1. near-interfacial V_O in an amorphous Al2O3/InGaZn4O7 bilayer, both layers amorphous, z = 5.0 Å into a-InGaZn4O7 (z = 0 at interface 2), bonding neighbors: 1 Ga, 3 In, 1 Zn: DFT (r2SCAN) (remark: one site in one model; shallow levels aren't counted; a lower structure may be missing) stable defect charge from VBM to CBM of amorphous InGaZn4O7 2 e
2. missing O atom with F added, near the boundary of amorphous HfO2 on amorphous InGaZn4O7, a-HfO2 side of interface 1, d = 5.4 Å: hybrid DFT (HSE06) (remark: one site in one model; shallow levels aren't counted) stable defect charge from VBM to CBM of amorphous InGaZn4O7 1 e